First-principles data

According to vdW-DF2, SrSn4Se2S3 (#44) (remark: doubtful: the cell and its end members may not have kept one structure) has a ΔE_mix vs. Immm SrSn4Se5 and Immm SrSn4S5 of 5.938 meV atom⁻¹. At the HSE06 level, the cadmium mercury zinc sulfide CdHgZn2S4 (#8) (ε_[010] = -0.75%, uniaxial) shows a calculated minimum direct energy gap of 2.010 eV. At the PBEsol+D3 level, PSF3 (#31) (at p = 1.5 GPa) (remark: without LO-TO splitting) shows a highest optical phonon frequency at Γ of 921 cm^-1. At the PBEsol level, the barium strontium telluride BaSrTe2 (#123) shows a lowest Γ-point phonon frequency excluding acoustic modes (imaginary reported as negative) of 43.03 cm^-1, a mean electronic dielectric constant ε_∞ of 6.275, a direction-averaged lattice contribution to the thermal conductivity at 300 K of 5.649 W m-1 K-1, an in-plane (⊥ c) lattice thermal conductivity at 300 K of 5.895 W m-1 K-1, a lattice thermal conductivity in the c direction at 300 K of 5.157 W m-1 K-1 and an average lattice thermal conductivity of the isotopically pure crystal at 300 K of 5.764 W m-1 K-1.